Calculated properties

formula; space group; system; theory; result
Sr2P; R-3m, #166; -; DFT-PBEsol; "DOS near EF (about ±0.2 eV) 0.548 states/eV per atom; average band velocity magnitude at EF 3.249 10⁵ m/s"
(001) Mo2As3 surface; P21/m, #11; thickness t = 8.6 Å; r2SCAN+rVV10; DOS near EF (about ±0.2 eV) 0.693 states/eV per atom